First-principles data

According to RPBE-D3//r²SCAN+rVV10, SiH₂Cl₂ adsorbed on H-terminated diamond(111) (one H per surface C) (molecularly adsorbed at 1.14 per nm²) (remark: not checked against measurements) has an Ead (negative values indicate attraction to the surface) of -0.28 eV.

According to ωB97M-V//r²SCAN+rVV10, adsorbed BCl₃ on fluorinated bixbyite-phase Y₂O₃(111) with an F density of 9.3 nm⁻² (molecularly adsorbed at 0.52 per nm²) (remark: not checked against measurements; one of several forms of this termination) has an Ead (negative values indicate attraction to the surface) of -2.87 eV.

According to RPBE//rev-vdW-DF2, CH3 adsorbed on Mo(321) precovered with 7.2 CH3 per nm² (1.11 nm² cell) (remark: the same calculation in rev-vdW-DF2 missed its lab check on clean surfaces; the search may have missed a lower arrangement of the layer) has an adsorption energy, with more negative values meaning stronger binding of -1.48 eV and a change in adsorption energy relative to the clean surface (positive = weaker binding) of 0.86 eV.

According to r²SCAN+rVV10, WF₆ on clean Nb(110) (molecularly adsorbed at 0.81 per nm²) (remark: this method missed its lab check; partly dissociated, with a bond stretched by over 18%; at best metastable, as a reacted form is lower in r2SCAN+rVV10) has an Ead (negative values indicate attraction to the surface) of -3.16 eV.

According to RPBE-D3//r²SCAN+rVV10, W(NtBu)2(NMe2)2 adsorbed on bare GaAs(110) (molecularly adsorbed at 0.55 per nm²) (remark: the same calculation in r2SCAN+rVV10 missed its lab check) has an Ead (negative values indicate attraction to the surface) of -1.17 eV.

At the ωB97M-V//r²SCAN+rVV10 level, SiF4 adsorbed on amorphous HfO2 with 6.7 F per nm² (coverage 0.84 per nm², intact) (remark: not checked against measurements; one small patch, and a learned potential made the glass; the surface is metastable, as it has a lower form; a bond of the surface opens) shows an Ead (negative values indicate attraction to the surface) of -1.09 eV.

At the HSE06-D3//r²SCAN+rVV10 level, NF₃ on the clean rutile SnO₂(110) surface (molecularly adsorbed at 0.78 per nm²) (remark: not checked against measurements; depends on the slab's thickness; at best metastable, as a reacted form is lower in r2SCAN+rVV10) shows an Ead (negative values indicate attraction to the surface) of -0.45 eV.

At the optB88-vdW//rev-vdW-DF2 level, Co(EtCp)2 adsorbed on Si-terminated CoSi2(111) precovered with 2.7 N(CH3)2 per nm² (1.49 nm² cell) (remark: the same calculation in rev-vdW-DF2 missed its lab check on clean surfaces) shows an adsorption energy, with more negative values meaning stronger binding of -1.65 eV.

At the rev-vdW-DF2 level, SiH4 adsorbed on Si-terminated MnP-type RhSi(011) (axes b < a < c) precovered with 4.4 PF3 per nm² (1.58 nm² of surface per periodic cell) (remark: this method missed its lab check on clean surfaces; an adsorbed state may be short-lived; it may split as it lands) shows an adsorption energy, with more negative values meaning stronger binding of -0.25 eV.

According to rev-vdW-DF2, trimethylgallium (TMGa) on clean Ru(101̄0) (molecularly adsorbed at 1.09 per nm²) (remark: the same calculation in r2SCAN+rVV10 missed its lab check; at best metastable, as a reacted form is lower in r2SCAN+rVV10) has an Ead (negative values indicate attraction to the surface) of -0.80 eV.

At the HSE06-D3//r²SCAN+rVV10 level, AlEt3 adsorbed on bare β-Si3N4(0001) (molecularly adsorbed at 0.67 per nm²) (remark: not checked against measurements; counts from the monomer, though the vapour can be largely dimers; the surface is metastable, as it has a lower form; at best metastable, as a reacted form is lower in r2SCAN+rVV10) shows an Ead (negative values indicate attraction to the surface) of -4.56 eV.

At the optB88-vdW//rev-vdW-DF2 level, atomic I adsorbed on Si-terminated IrSi(011) (axes b < a < c) precovered with 19.1 Ir per nm² (1.57 nm² cell) (remark: the same calculation in rev-vdW-DF2 missed its lab check on clean surfaces; the surface itself rearranges) shows an adsorption energy, with more negative values meaning stronger binding of -3.01 eV and a change in adsorption energy relative to the clean surface (positive = weaker binding) of -0.45 eV.

According to RPBE//rev-vdW-DF2, atomic Cl adsorbed on Ir(111) precovered with 4.8 AlCl per nm² (1.03 nm² cell) (remark: the same calculation in rev-vdW-DF2 missed its lab check on clean surfaces) has an adsorption energy, with more negative values meaning stronger binding of -2.36 eV and a change in adsorption energy relative to the clean surface (positive = weaker binding) of 0.21 eV.

At the r²SCAN+rVV10 level, Ta(NtBu)(NEt2)3 adsorbed on a free monolayer of WS2 (molecularly adsorbed at 0.72 per nm²) (remark: not checked against measurements) shows an Ead (negative values indicate attraction to the surface) of -1.03 eV.

At the r²SCAN+rVV10//rev-vdW-DF2 level, CH3OH adsorbed on Rh(211) precovered with 2.8 CH2CHCH2 per nm² (1.07 nm² cell) (remark: the same calculation in rev-vdW-DF2 missed its lab check on clean surfaces; the slab's lower magnetic state isn't used) shows an adsorption energy, with more negative values meaning stronger binding of -0.79 eV and a change in adsorption energy relative to the clean surface (positive = weaker binding) of 0.19 eV.

At the optB88-vdW//rev-vdW-DF2 level, Al(N(CH3)2)2(CH3) adsorbed on Al-terminated D023-ZrAl3(110) (remark: the same calculation in rev-vdW-DF2 missed its lab check) shows an adsorption energy, with more negative values meaning stronger binding of -2.84 eV and a formation energy ΔEf with respect to solid aluminum and gaseous CH₄, NH₃ and H₂ of 0.78 eV.

At the rev-vdW-DF2 level, AlH2(Me-amd) adsorbed on Al/Cu-terminated η2-CuAl(001) (axes b < c < a) (Me-amd: N,N'-dimethylacetamidinate) (remark: this method missed its lab check) shows an adsorption energy, with more negative values meaning stronger binding of -2.37 eV and a formation energy ΔEf with respect to solid aluminum and gaseous CH₄, NH₃ and H₂ of 1.74 eV.

At the rev-vdW-DF2 level, C₆H₆ on the Si/Ti-terminated (0001) surface of Ti₅Si₃ (remark: this method missed its lab check; the program warned about an electronic state) shows an adsorption energy, with more negative values meaning stronger binding of -1.93 eV and an E_f (vs. CH₄(g), H₂(g)) of 4.43 eV.

According to optB88-vdW//rev-vdW-DF2, Co(Me-amd)2 adsorbed on Co/Si-terminated CoSi(100) precovered with 20.5 Co per nm² (1.56 nm² cell, Me-amd: N,N'-dimethylacetamidinate) (remark: the same calculation in rev-vdW-DF2 missed its lab check on clean surfaces) has an adsorption energy, with more negative values meaning stronger binding of -5.45 eV and a change in adsorption energy relative to the clean surface (positive = weaker binding) of -0.55 eV.

At the RPBE//rev-vdW-DF2 level, SiCl₄ on Si-terminated Mo₃Si(110) with 11.8 N atoms per nm² preadsorbed (1.35 nm² of surface per periodic cell) (remark: the same calculation in rev-vdW-DF2 missed its lab check on clean surfaces; the surface itself rearranges; the layer rearranges into a lower form than its reference; may include a further rebuilding of the surface) shows an adsorption energy, with more negative values meaning stronger binding of 0.30 eV and a change in adsorption energy relative to the clean surface (positive = weaker binding) of 0.00 eV.

At the rev-vdW-DF2 level, Ta(CH₃)₃Cl₂ on Si-terminated TaSi₂(101̄2) with 17.7 Ta atoms per nm² preadsorbed (1.53 nm² of surface per periodic cell) (remark: this method missed its lab check on clean surfaces; the surface itself rearranges; it may split as it lands; the layer has a lower arrangement that the search missed) shows an adsorption energy, with more negative values meaning stronger binding of -5.17 eV and a change in adsorption energy relative to the clean surface (positive = weaker binding) of -3.92 eV.

At the RPBE//rev-vdW-DF2 level, HN(CH₃)₂ on the Al/Ru-terminated (110) surface of RuAl (remark: the same calculation in rev-vdW-DF2 missed its lab check) shows an adsorption energy, with more negative values meaning stronger binding of -0.46 eV and an E_form (ref. CH₄(g), NH₃(g), H₂(g)) of 1.73 eV.

At the r²SCAN+rVV10 level, AlMe2(OiPr) adsorbed on bare hexagonal La2O3(0001) (molecularly adsorbed at 0.83 per nm²) (remark: not checked against measurements; counts from the monomer, though the vapour can be largely dimers) shows an Ead (negative values indicate attraction to the surface) of -3.11 eV.

According to r²SCAN+rVV10//rev-vdW-DF2, atomic I adsorbed on Al-terminated γ-TiAl(110) precovered with 17.5 Al per nm² (1.37 nm² of surface per periodic cell) (remark: the same calculation in rev-vdW-DF2 missed its lab check on clean surfaces; the slab's lower magnetic state isn't used) has an adsorption energy, with more negative values meaning stronger binding of -3.06 eV and a change in adsorption energy relative to the clean surface (positive = weaker binding) of -0.46 eV.